Calculated properties

compound & system & functional & remark & shortest edge of the pseudocubic cell [Å] & middle edge of the pseudocubic cell [Å] & longest edge of the pseudocubic cell [Å] \\
\hline
Pca2₁ ZrO$_2$ with 6.25% Y on cation sites, compensated by vacancies on 1.56% of O sites & clamped to the polar phase's (111) plane at +2% biaxial strain, in its own lowest orientation, one quasi-random Zr30Y2O63 cell & r2SCAN+rVV10 & not checked against measurements & 5.119 & 5.144 & 5.319 \\